First-principles data

Task: estimate the hybrid DFT (HSE06) result for a neutral Al vacancy (site 1 of 9) in PtNiAl3 (#156) (45-site supercell, all Δμ = 0 relative to the elemental phases) (remark: doubtful: it includes the strain energy of another functional's geometry).
Answer: formation enthalpy 3.55 eV

Task: estimate the r2SCAN+D3(BJ) result for a neutral Ti vacancy in a sheet of HfTi2Te6 (36-site supercell, all Δμ = 0 relative to the elemental phases) (remark: doubtful).
Answer: formation enthalpy 4.45 eV

Task: estimate the DFT (PBEsol) result for a neutral Mg vacancy in Mg2HfIn (#123) (32-site supercell, all Δμ = 0 relative to the elemental phases).
Answer: formation enthalpy 1.58 eV

Task: estimate the DFT (r2SCAN) result for a neutral In antisite on the Ga site (next to 1 As and 3 P) in In4Ga2P3As3 (#6) (24-site supercell, all Δμ = 0 relative to the elemental phases).
Answer: formation enthalpy 0.04 eV

Task: estimate the hybrid DFT (HSE06) result for a neutral Sc antisite on the Se site in Sc5Se4S (#87) (30-site supercell, all Δμ = 0 relative to the elemental phases) (remark: doubtful: it includes the strain energy of another functional's geometry).
Answer: formation enthalpy 6.45 eV

Task: estimate the DFT (PBEsol) result for a neutral Co vacancy in TiRhCo4 (#216) (24-site supercell, all Δμ = 0 relative to the elemental phases) (remark: doubtful).
Answer: formation enthalpy 1.32 eV

Task: estimate the rVV10 result for the neutral Li interstitial in Hf2ZrSnSe8 (#10) (24-site supercell, all Δμ = 0 relative to the elemental phases).
Answer: formation enthalpy -2.01 eV

Task: estimate the TM result for a neutral H interstitial in AuSb2F12 (P-1) (30-atom cell, from the pure elements) (remark: doubtful: it includes the strain energy of another functional's geometry).
Answer: formation enthalpy -1.25 eV

Task: estimate the MACE-MPA-0 (machine-learned potential) result for a neutral Fe-on-Mn antisite (8-fold site) in Mn5FeNi4 (P4/m) (30-atom cell, from the pure elements).
Answer: formation enthalpy 0.39 eV

Task: estimate the DFT (PBEsol) result for the neutral Sn self-interstitial in Ba2Mg4Sn3Ge (#115) (30-site supercell, all Δμ = 0 relative to the elemental phases) (remark: doubtful).
Answer: formation enthalpy 1.62 eV

Q: What does DFT (PBEsol) give for a neutral Eu vacancy in PbCl2-type europium dichloride (Eu-rich limit, 24-atom supercell)?
A: The formation enthalpy is 3.23 eV.

Q: What does rev-vdW-DF2 give for a neutral Al vacancy (site 2 of 2) in montebrasite (LiHAlPO5) (36-site supercell, all Δμ = 0 relative to the elemental phases) (remark: doubtful: it includes the strain energy of another functional's geometry)?
A: The formation enthalpy is 13.39 eV.